{"compound": "reaction Al(iPr-amd)(C2H5)* → Al(iPr-amd)* + C2H5* on Al-terminated Ni2Al3(10-11)", "system": "iPr-amd: N,N'-diisopropylacetamidinate", "method": "rev-vdW-DF2", "remark": "this method puts whole depositions too far uphill", "energy change of the surface reaction, each species adsorbed on its own [eV]": 0.26}
{"compound": "SiH₃CH₃* dissociating to SiH₂CH₃* + H* on Co/Si-terminated CoSi(100) at 2.6 acac/nm²", "system": "1.56 nm² cell, acac: acetylacetonate", "method": "RPBE//rev-vdW-DF2", "remark": "not checked against measurements", "energy change of the surface reaction, each species adsorbed on its own [eV]": 0.70}
{"compound": "Si transfer from adsorbed SiCH₂CHCH₂ to the Co/Si-terminated CoSi₂(110) surface to give CH₂CHCH₂* and Si*", "method": "r²SCAN+rVV10//rev-vdW-DF2", "remark": "not checked against measurements", "energy change of the surface reaction, each species adsorbed on its own [eV]": 0.15}
{"compound": "dissociation of adsorbed MoO into adsorbed Mo and O on Si-terminated Mo₃Si(110) precovered with 14.8 Si per nm²", "system": "slab area 1.35 × 10⁻¹⁴ cm² per cell", "method": "r²SCAN+rVV10//rev-vdW-DF2", "remark": "this method puts whole depositions too far uphill; the surface itself rearranges; an adsorbed state may be short-lived; the layer has a lower arrangement that the search missed", "energy change of the surface reaction, each species adsorbed on its own [eV]": -0.80}
{"compound": "hydroxylated α-cristobalite SiO₂(101) with 4.9 single silanols per nm²", "system": "reaction O-Ta(NMe2)4* + O → O-Ta(NMe2)3(NMeCH2)* + OH (hydrogen abstraction by a radical; following O-H* + Ta(NMe2)5 → O-Ta(NMe2)4* + HNMe2; the grafted Ta is bonded to one O of the surface), slab model with a 1.63 nm² lateral cell", "method": "HSE06-D3(BJ)//r²SCAN+rVV10", "remark": "not checked against measurements", "ΔE_rxn from the separated reactants to the separated products, at the most favourable site found [eV]": -0.58}
{"compound": "Si₃₂C₁₆O₄₈H₃₂ supercell representing OSG (SiCOH) with one CH₂ bridge per three oxygen bridges", "system": "reaction Si-O + H2S → Si-SH + H-O of one molecule with one Si-O bond, for one representative 1.62 Å Si–O bond, attacked Si coordinated by 4 O, leaving O by 2 Si, Si–O–Si angle 136°", "method": "r²SCAN+rVV10", "remark": "this method missed its lab check on reaction energies; the glass is a bond-switching model", "E(product) − E(empty glass) − E(free molecule) [eV]": 1.36}
{"compound": "reaction HfCp2(NH)* → HfCp2* + NH* on Hf/N-terminated HfN(100)", "method": "rev-vdW-DF2", "remark": "this method puts whole depositions too far uphill; an adsorbate's ring lies on the surface, and has nearly left its metal", "energy change of the surface reaction, each species adsorbed on its own [eV]": 1.60}
{"compound": "otherwise bare GaAs(110)", "system": "reaction Al(CH3)2* → AlCH3* + CH3* (decomposition of an adsorbed fragment; the group's CH3 moves to a surface Ga atom that is bonded to its site, and its Al atom bonds to a surface As atom that is two bonds from its site) at two bonded surface atoms (Ga-CH3 and As-Al(CH3)2), slab model with a 1.35 nm² lateral cell", "method": "ωB97M-V//r²SCAN+rVV10", "remark": "not checked against measurements; the initial surface has a lower form; the surface rearranged as it relaxed", "energy of the products relative to the reactants [eV]": 0.40, "energy of reaction to the product, lowest-energy site found [eV]": 0.34}
{"compound": "amorphous As2Se3", "system": "reaction As-Se + HCl → As-Cl + H-Se of one molecule with one As-Se bond, at one 2.43 Å bond picked for a low transition state and for a low product, with the attacked As bonded to 3 Se, and the leaving Se to 2 As at an angle of 88° to the bond", "method": "r²SCAN+rVV10", "remark": "this method missed its lab check on reaction energies; a learned potential made the glass", "E(product) − E(empty glass) − E(free molecule) [eV]": -0.27}
{"compound": "the reaction CH3NCH* → CH3N* + CH* on Si/Ti-terminated Ti5Si3(0001)", "method": "r²SCAN+rVV10//rev-vdW-DF2", "remark": "not checked against measurements; run without spin, with rev-vdW-DF2's change with spin added; the program warned about an electronic state", "energy change of the surface reaction, each species adsorbed on its own [eV]": -1.23}
{"compound": "reaction ScI3* + Si* → ScI2* + SiI* on Sc/Si-terminated ScSi(010) (axes c < a < b)", "method": "r²SCAN+rVV10//rev-vdW-DF2", "remark": "this method puts whole depositions too far uphill", "energy change of the surface reaction, each species adsorbed on its own [eV]": 1.52}
{"compound": "surface reaction HCOOH_ads → HCOO_ads + H_ads on Ir(111) with 2.9 × 10¹⁴ cm⁻² of preadsorbed CH₂CHCH₂", "system": "slab area 1.03 × 10⁻¹⁴ cm² per cell", "method": "optB88-vdW//rev-vdW-DF2", "remark": "not checked against measurements", "energy change of the surface reaction, each species adsorbed on its own [eV]": -0.69}
{"compound": "surface reaction CH₃OH_ads → CH₃O_ads + H_ads on Mo(110) with 4.5 × 10¹⁴ cm⁻² of preadsorbed N(CH₃)₂", "system": "slab area 1.12 × 10⁻¹⁴ cm² per cell", "method": "optB88-vdW//rev-vdW-DF2", "remark": "not checked against measurements; the layer rearranges into a higher form than its reference, and a lower one may exist", "energy change of the surface reaction, each species adsorbed on its own [eV]": -1.69}
{"compound": "α-AlF3(01-12) with one added AlF3 unit", "system": "ligand transfer F* + TiCl4 → Cl* + TiFCl3, which hands Cl to the added Al atom (originally bonded to 5 F; already with 2 Cl in place of as many F), 1.92 nm² cell", "method": "RPBE//r²SCAN+rVV10", "remark": "not checked against measurements; a state may be metastable", "energy of reaction from isolated reactants to desorbed products, with the surface in its most stable structure found [eV]": 0.25}
{"compound": "the reaction CHCC* → CH* + C2* on Al/Cu-terminated η2-CuAl(001) (axes b < c < a)", "method": "optB88-vdW//rev-vdW-DF2", "remark": "not checked against measurements", "energy change of the surface reaction, each species adsorbed on its own [eV]": 0.52}
{"compound": "otherwise H-terminated Ge(001)-(2×1)", "system": "reaction PH2* + H* → PH* + H2(g) (elimination from an adsorbed fragment; the group's H leaves with the other site's H) at the two atoms of one dimer (Ge-PH2 and Ge-H), slab model with a 2.56 nm² lateral cell", "method": "r²SCAN+rVV10", "remark": "not checked against measurements; the path's product lies well above the lowest", "energy change of reaction, final state = separated products [eV]": 2.02, "reaction energy, final state = products on the surface before desorption [eV]": 1.99, "energy needed to release the adsorbed product into the gas phase [eV]": 0.03}
{"compound": "surface reaction CH₂CHCHC* → CHCHCHC* + H* over θ-CuAl₂(101) (Al/Cu termination)", "method": "RPBE//rev-vdW-DF2", "remark": "not checked against measurements; the surface itself rearranges", "energy change of the surface reaction, each species adsorbed on its own [eV]": 0.37}
{"compound": "hydrogen-passivated Si₀.₅Ge₀.₅(100)-2×1 surface with a single H bonded to every dimer atom", "system": "etch step (*Ge)2(*SiH)Ge• + Cl2(g) → (*Ge)2(*SiH)GeCl + Cl(g) (the dangling bond taking Cl from Cl2), simulation box with 1.22 nm² in-plane area", "method": "HSE06-D3(BJ)//r²SCAN+rVV10", "remark": "not checked against measurements; one random arrangement of the alloy; other bonds change too; without the halogen atom's spin-orbit coupling", "E(separated products) − E(separated reactants) [eV]": -1.20, "energy of the adsorbed products relative to the separated reactants [eV]": -2.80}
{"compound": "elementary step CH₃CH₂CH* → CH₃CH₂C* + H* on D0₂₃-type ZrAl₃(110) with Al termination", "method": "r²SCAN+rVV10//rev-vdW-DF2", "remark": "not checked against measurements", "energy change of the surface reaction, each species adsorbed on its own [eV]": 0.49}
{"compound": "cyclo[CH(SiCl₃)CHCHCHCH]* ⟶ (Cp)* + SiCl₃* on Mo₅Si₃(110) with Si termination", "method": "r²SCAN+rVV10//rev-vdW-DF2", "remark": "not checked against measurements", "energy change of the surface reaction, each species adsorbed on its own [eV]": 0.03}
{"compound": "amorphous GeSe", "system": "reaction Ge-Se + NH3 → Ge-NH2 + H-Se of one molecule with one Ge-Se bond, at one 2.4 Å bond picked as typical, with the attacked Ge bonded to 2 Se and 2 Ge, and the leaving Se to 2 Ge at an angle of 94° to the bond", "method": "PBE0-D3(BJ) on r²SCAN+rVV10 geometries", "remark": "the same calculation in r2SCAN+rVV10 missed its lab check on reaction energies; a learned potential made the glass; other bonds change too", "E(product) − E(empty glass) − E(free molecule) [eV]": 1.24}
{"compound": "WO₃ in the amorphous state", "system": "reaction W-O + H2S → W-SH + H-O of one molecule with one W-O bond, for one representative 1.81 Å W–O bond, attacked W coordinated by 4 O, leaving O by 2 W, W–O–W angle 124°", "method": "r²SCAN+rVV10", "remark": "this method missed its lab check on reaction energies; a learned potential made the glass; its cells are open ones, with large voids; the search is unsure in glasses with a metal; the attacked bond doesn't fully break", "E(product) − E(empty glass) − E(free molecule) [eV]": 0.18}
{"compound": "unpassivated GaP(110) surface", "system": "etch step *PH + HBr(g) → Br (on 1 Ga) + *PH-H (HBr splitting its H-Br bond; once the site has reacted with 1 HBr), periodic surface cell, 1.25 nm² in area", "method": "RPBE//r²SCAN+rVV10", "remark": "not checked against measurements", "reaction energy relative to the separated reactants [eV]": -0.10}
{"compound": "bare (11̄02)-oriented α-Al₂O₃ surface", "system": "etch step (*Cl)2(*O)2AlCl → the surface without it + AlCl3(g) (AlCl3 leaving; once the site has reacted with 3 HCl), simulation box with 1.22 nm² in-plane area", "method": "rev-vdW-DF2//r²SCAN+rVV10", "remark": "not checked against measurements; other bonds change too", "reaction energy E_rxn with the separated products as the final state [eV]": 2.71}